Calculated properties

According to r²SCAN, tetragonal lead(II) fluoride (P4/nmm) has a density of 8.71 g/cm³ and a cohesive energy of 4.05 eV/atom. Experiment gives PbF2 (phase not stated) a density of 8.2 g/cm³ and a cohesive energy of 3.51 eV per atom (heats of formation). At the r²SCAN+rVV10 level, trigonal AlLaTeO6 (P-31c) shows a density of 5.59 g/cm³, an energy above competing phases of -18 meV/atom and a cohesive energy of 5.71 eV/atom. At the r²SCAN level, B2 cesium chloride shows a density of 3.94 g/cm³, an energy above competing phases of -324 meV/atom and a cohesive energy of 3.24 eV/atom. Measurements on it find a density of 3.988 g/cm³ (CsCl type) and a cohesive energy of 3.27 eV per atom. At the r²SCAN level, Cu5As2 (Ibam) shows a density of 8.26 g/cm³, an energy above competing phases of 50 meV/atom, a cohesive energy of 3.55 eV/atom and a states at Fermi level of 0.30 per eV per atom. In experiments on Cu5As2 (koutekite, hexagonal, P63/mmc), the density is 8.38 g/cm³ (calculated from unit cell, X-ray). According to r²SCAN, tetragonal In4Pt5Sc2 (P4/mmm) has a density of 12.18 g/cm³, an energy above competing phases of 56 meV/atom, a cohesive energy of 5.04 eV/atom and a states at Fermi level of 0.43 per eV per atom. At the r²SCAN+rVV10 level, orthorhombic Cu2Na3SiP3 (Pmmn) shows a density of 3.39 g/cm³, an energy above competing phases of 53 meV/atom, a cohesive energy of 3.39 eV/atom and a states at Fermi level of 0.11 per eV per atom. At the GGA-PBE level, monoclinic Sn2Cu5Te7 (C2) shows a density of 5.95 g/cm³, an energy above competing phases of -13 meV/atom, a cohesive energy of 3.06 eV/atom and a states at Fermi level of 0.31 per eV per atom. According to r²SCAN+U+rVV10, Tl3MnBr5 (C2/m) has a density of 6.57 g/cm³ and an energy above competing phases of 39 meV/atom. At the r²SCAN level, orthorhombic sodium manganese dioxide (Cmmm) shows a density of 4.33 g/cm³, an energy above competing phases of 36 meV/atom and a cohesive energy of 4.54 eV/atom. In the lab, NaMnO2 (β, Pmmn) shows a density of 4.2 g/cm³. According to r²SCAN, W4Co3B2 (Cmmm) has a density of 14.55 g/cm³, an energy above competing phases of 195 meV/atom, a cohesive energy of 6.54 eV/atom and a states at Fermi level of 0.52 per eV per atom. According to r²SCAN, monoclinic ZnNi2B (C2/m) has a density of 8.15 g/cm³, an energy above competing phases of -4 meV/atom, a cohesive energy of 4.53 eV/atom and a states at Fermi level of 0.34 per eV per atom. At the r²SCAN level, tetragonal SrCsSb (P4/nmm) shows a density of 3.91 g/cm³, an energy above competing phases of -82 meV/atom and a cohesive energy of 2.68 eV/atom.